Computed values

weberite-type Gd3NbO7 (C2221), at T = 300 K by DFT-r2SCAN -> cubic anharmonicity of the forces at classical thermal amplitudes as a percentage of the harmonic term 14, percentage contribution of four-phonon processes to the scattering of heat-carrying phonons 25, wave-like tunneling share of κL in percent 28
hexagonal strontium calcium arsenide SrCaAs2 (P-62m), at T = 600 K by r2SCAN+rVV10 -> κL along a 2.1 W m⁻¹ K⁻¹, lattice thermal conductivity along the b axis 2.1 W m⁻¹ K⁻¹, phonon thermal conductivity parallel to c 2.1 W m⁻¹ K⁻¹